Calculated properties

* MgZnSnO4 (P4122): PBE0 DFT-PBE0 energy gap Eg 4.71 eV